Simulation summary

1. GaSn2 (space group C2/m): PET-OMat-S (machine-learned potential) (remark: without LO-TO splitting) ω_max(Γ) 116 cm⁻¹
2. CrZnAl2 (space group I-4m2): DFT (PBEsol) (remark: without LO-TO splitting) ω_max(Γ) 353 cm⁻¹